First-principles data

Within r2SCAN+rVV10, B2 NiMn is found to have a near-Fermi-level density of states (DOS, window half-width ≈ 0.4 eV) of 0.491 states/eV per atom, a DOS spin polarization near EF of -36.90 % and a maximum local spin moment of 3.853 μB.
In substituting for Ti (site 1 of 2) in HfTi2SiC4 (P3m1) (1 in 8) was studied in TM (remark: doubtful: the moment doesn't fit the electron count, so bands are partly filled on this k-mesh), where its M_tot per cell equals 0.708 μB and its maximum local spin moment equals 0.067 μB.
MnCuGa (No. 187) was studied in PBEsol+SOC, where its calculated band gap equals 0.00 eV.
the (100) SrIr2In2 surface (No. 129) (film thickness 6.7 Å) was studied in r2SCAN meta-GGA, where its WF equals 3.68 eV.
MgHg2Zn2Te5 (No. 119) was studied in GGA-PBEsol, where its elastic-constant Debye temperature TD equals 170.6 K.
Zn3Cd3S2SeTe3 (No. 8) was studied in rSCAN (remark: doubtful: it includes the strain energy of another functional's geometry), where its mixing enthalpy with respect to Cm Cd6S2SeTe3 and Cm Zn6S2SeTe3 equals 2.494 meV atom⁻¹.
Within GGA-PBEsol, the (101) Ta5Rh4Pt surface (No. 123) (film thickness 5.6 Å) is found to have a surface formation energy of 2.90 J/m^2.
the (100) SrAg2GeSi surface (No. 107) (film thickness 8.7 Å) was studied in r2SCAN+rVV10, where its WF equals 3.83 eV.
Cu2HgSnSTe3 (No. 8) was studied in r2SCAN meta-GGA, where its a equals 8.604 Å, its cell length b equals 8.628 Å and its c-axis lattice parameter equals 7.347 Å.
Cd substituting for Zn (next to 6 Cu and 6 Zn) in Cu4Zn5 (I4/mmm) (1 in 15) was studied in r2SCAN meta-GGA, where its near-Fermi-level density of states (DOS, window half-width ≈ 0.4 eV) equals 0.228 states/eV per atom.
Within rMS-RPBEl, HfZr2TiS6O2 (No. 5) is found to have a ΔEf of -1.61 eV/atom.
The neutral point defect Vac_Pt (next to 4 Al, 4 Pd and 4 Ti) in Ti2MnPt2PdAl2 (No. 115) (32-atom supercell) was studied in optB88-vdW, where its near-Fermi-level density of states (DOS, window half-width ≈ 0.4 eV) equals 0.504 states/eV per atom.
KBiSSe (No. 8) was studied in evGW0@PBEsol, where its calculated band gap equals 2.01 eV.
Within HSE06 hybrid DFT, the (010) monoclinic scandium oxyfluoride surface (No. 14) (film thickness 5.1 Å) is found to have an electron affinity (EA) of 1.18 eV.
Within r2SCAN meta-GGA, Cu substituting for Hg (next to 2 Se and 2 Te) in Cd3Hg2Se4Te (P1) (1 in 6) is found to have an energy of substitution of 0.48 eV.
Within HSE06 hybrid DFT, the (110) surface of Ba2EuReO6 (Fm-3m) (8.9 Å film) (remark: not the ground state; doubtful) is found to have a calculated band gap of 0.40 eV.
The point defect P_O in Ba2ScSbO6 (No. 225) (1 in every 24 substituted) was studied in SevenNet-l3i5 (machine-learned potential), where its energy of substitution equals 6.47 eV.
Within MACE-MPA-0 (machine-learned potential), the neutral point defect Vac_Te (site 2 of 4) in TiMo3Te8 (No. 8) (24-atom supercell, elemental reference states) (remark: doubtful: it includes the strain energy of another functional's geometry) is found to have an energy of formation of 2.37 eV.
The neutral point defect Vac_Pd (next to 4 Hf and 8 Pd) in HfFePd6 (No. 123) (32-atom supercell, elemental reference states) was studied in r2SCAN meta-GGA, where its energy of formation equals 1.94 eV.
TaNbWRu (No. 216) was studied in r2SCAN+SOC, where its mean Fermi speed equals 3.764 10⁵ m/s.
Within HSE06 hybrid DFT, the point defect In_Ge (site 1 of 3) in La2Ni3AlGe4 (No. 21) (1 in every 12 substituted) is found to have a near-Fermi-level density of states (DOS, window half-width ≈ 0.4 eV) of 0.319 states/eV per atom.
the (101) Nb5Mo4 surface (No. 139) (film thickness 12.1 Å) was studied in HSE03 (remark: doubtful: it includes the strain energy of another functional's geometry), where its surface formation energy equals 3.01 J/m^2.
the (11-20) Fe3Co5 surface (No. 156) (film thickness 4.9 Å) was studied in HSE06 hybrid DFT, where its calculated band gap equals 0.00 eV.
TiNb3C2N2 (No. 139) was studied in PET-OMat-S (machine-learned potential), where its Hill-averaged shear modulus GH equals 141.4 GPa, its aggregate Young's modulus Y (VRH) equals 364.2 GPa, its C11 equals 570.3 GPa, its C12 equals 150.3 GPa, its C13 equals 140.7 GPa and its C33 equals 567.5 GPa.